DFT results

orthorhombic MgCd₂ZnTe₄ (Pmm2) | PBEsol (remark: doubtful) | static permittivity: 10.6
orthorhombic CaZn₃O₄ (Amm2) | r2SCAN | calculated smallest direct gap: 1.649 eV
Sn5SSe2Te2 (R3m) | PBEsol | lowest optical phonon at the zone centre (negative if imaginary): 13.61 cm⁻¹
tetragonal CuNiZn₂ (P4/mmm) | r2SCAN+rVV10 | volume: 11.9 Å³ per atom
monoclinic Sn₂S₃Se (Pm) | vdW-DF-cx | energy of formation: -0.51 eV per atom
trigonal Zr₄CSb₂P (P3̄m1) | r2SCAN | density of states within about 0.2 eV of the Fermi level: 0.522 states/eV per atom
Cd2Be2S3Se (R3m) | HSE06 | calculated band gap: 2.65 eV
tetragonal Cu₂CdGeTe₄ (I4̄2m) | r2SCAN | volume: 28.7 Å³ per atom